First-principles data

Compound; Space group; Theory; Result
AgCuO8S2; R-3; r2SCAN+U; site-averaged Cu spin moment (incl. induced contributions) 2 μ_B
NiS4V2; C2/m; r²SCAN; "site-averaged Ni spin moment (incl. induced contributions) 1.53 μ_B; site-averaged V spin moment (incl. induced contributions) 1.76 μ_B"